With DFT-HSE06, we obtain for the Si 2p3/2 core level of Ta3SiN4 (space group Pm-3m) a binding energy relative to the Fermi level of 101.33 eV.

Calculations on Zn3Mn9O16 (space group P-4m2) with r²SCAN+U and HSE06 yield a maximum e33 over all directions of 0.09 C m⁻², a maximum longitudinal piezoelectric strain constant of 0.6 pC/N, a largest shear piezoelectric modulus d of 1.3 pC/N, a hydrostatic piezoelectric strain coefficient (magnitude) of 0.0 pC/N, a longitudinal g_max of 6.4 mV m/N and a largest squared thickness coupling factor of 0.0 %.

With r²SCAN+rVV10, we obtain for niobium(V) oxytriiodide (NbOI3) (space group C2) (remark: without LO-TO splitting) a highest optical phonon frequency at Γ of 576 cm⁻¹.

Calculations on BaSrTa2O7 (space group Immm) with DFT-r2SCAN yield a Raman shift of the strongest line of 813 cm⁻¹, a percentage share of the strongest Raman line in the spectrum's area of 20, a Raman efficiency dS/dΩ of the most intense line of 180 ×10⁻⁹ per cm per sr, a total Raman scattering efficiency S of 880 ×10⁻⁹ per cm per sr and an average electronic contribution to the dielectric constant of 4.28.

Calculations on x-Ca2SiO4 (space group P21/c) with DFT-r2SCAN yield a maximum polar-mode LO frequency ωLO of 1021 cm⁻¹.

Calculations on holes in K2U2O7 (space group P21/c) with HSE06 with spin–orbit coupling yield a Seebeck coefficient at 300 K and a carrier concentration of 1e+18 cm⁻³ of 646 uV/K, a Seebeck coefficient at 300 K and a carrier concentration of 1e+19 cm⁻³ of 448 uV/K, a Seebeck coefficient at 300 K and a carrier concentration of 1e+20 cm⁻³ of 254 uV/K and a Seebeck coefficient at 300 K and a carrier concentration of 1e+21 cm⁻³ of 89 uV/K.

Calculations on MgV4O9 (space group P4/n) with r²SCAN+U yield an average second-order on-site IFC of Mg atoms of 62 N/m, an average second-order on-site IFC of V atoms of 570 N/m and an average second-order on-site IFC of O atoms of 252 N/m.

Calculations on Rb2Se3 (space group Cmc21) with r²SCAN and r²SCAN+rVV10 (remark: signs depend on the cell's orientation) yield a r33 Pockels coefficient of 33.3 pm/V, a r51 Pockels coefficient of 26.6 pm/V, a r13 Pockels coefficient of 21.6 pm/V, a r42 Pockels coefficient of 2.46 pm/V and a r23 Pockels coefficient of 2.33 pm/V.